DFT results

[PBEsol on r2SCAN geometries] Si(111):H (1 H per top Si) + 0.9 HF/nm², recoil ejection of F from the surface, outermost F coordinated to 1 Si of the surface, kicked straight out along the normal, lateral cell area 1.15 nm², 0 K (remark: the same calculation in r2SCAN missed its lab check on differences between elements' cohesive energies): unrelaxed binding energy of F (cost of removal as a neutral atom, all atoms fixed) = 6.20 eV